DFT results

PBEsol on HSE06 geometries predicts that C on Al's site next to interstitial O in α-Al2O3 (R-3c) (charge +2, spin 1/2, about C1 symmetry, nucleus: Al with 6 O at 1.85 to 1.99 Å, 1.86 Å from the atom with the most spin) has a ²⁷Al quadrupolar coupling constant of 3.09 MHz and a net unpaired spin inside the atomic Voronoi polyhedron of -0.001 electrons.